crystal, symmetry, case, method, electron work function [eV]
La2Ni4AlSi3, P-4m2, "(112) surface, no spin", r²SCAN, 3.51
(201̄) monoclinic PtIn surface, "C2/m, monoclinic", -, r²SCAN, 4.43
GeSiTe3, P-31m, (0001) surface, r2SCAN+rVV10, 5.10
(101̄0) hexagonal CrOs₃ surface, "P6₃/mmc, hexagonal", -, r²SCAN, 4.95
La3Tl, Pm-3m, (110) surface, r²SCAN, 2.80
Mg2Pt, I4/mcm, (110) surface, r²SCAN, 3.47
(101̄) monoclinic Hf₂CoAs surface, "P2₁/m, monoclinic", -, r²SCAN, 3.26
(001) tetragonal Nb₃Te₂ surface, "I4/mmm, tetragonal", -, r2SCAN+rVV10, 3.90
(101̄2) trigonal TiMnFe₄ surface, "P3̄m1, trigonal", -, r²SCAN, 3.97
Th2NiP2, P63/mmc, "(10-14) surface, no spin", r²SCAN, 3.08
(101) orthorhombic Ti₆Ge₅ surface, "Ibam, orthorhombic", -, r²SCAN, 4.09
(103) tetragonal Y₂BC₂ surface, "I4/mmm, tetragonal", -, r²SCAN, 3.53
(112) tetragonal CaNiIn₅ surface, "P4/mmm, tetragonal", non-spin-polarized, r²SCAN, 3.85
(210) tetragonal ErPbH surface, "P4/nmm, tetragonal", -, r2SCAN+rVV10, 3.66
LaNiGe3, I4mm, "(100) surface, no spin", r²SCAN, 3.84
Tb2Rh3Ga5, Ibam, (011) surface, r²SCAN, 4.03
(111) Cr3Si-type Nb₃Pt surface, -, -, r²SCAN, 3.86
(101̄1) hexagonal NbAg₂ surface, "P6/mmm, hexagonal", -, r²SCAN, 4.34
MnFe5, P4/mmm, (110) surface, r²SCAN, 4.61
(001) tetragonal Tm₅Co₂Ag surface, "I4/mcm, tetragonal", -, r²SCAN, 3.13
(202̄1) hexagonal LaRh₃B₂ surface, "P6/mmm, hexagonal", -, r²SCAN, 3.40
(001) monoclinic Sc₅O₆ surface, "C2/m, monoclinic", -, r²SCAN, 3.25
Zr8Bi, Cmcm, (021) surface, r²SCAN, 3.44
Fe5GaAl4, P4/mmm, (111) surface, r²SCAN, 4.51
TiCu3, Pmmn, (021) surface, r²SCAN, 4.42
(110) cubic MnCu₂Ag surface, "Fm3̄m, cubic", -, r²SCAN, 4.43
(103) tetragonal SmRh₂Ge₂ surface, "I4/mmm, tetragonal", -, r²SCAN, 4.25
NiPd, R-3m, (02-21) surface, r²SCAN, 4.70
(103) orthorhombic SmPtGe₂ surface, "Immm, orthorhombic", -, r²SCAN, 3.88
TiFePt2, I4/mmm, (111) surface, r²SCAN, 4.46
(331) cubic LiIr₂Si surface, "Fm3̄m, cubic", -, r²SCAN, 4.10
(211) tetragonal Cu₈Ag surface, "I4/mmm, tetragonal", -, r²SCAN, 4.48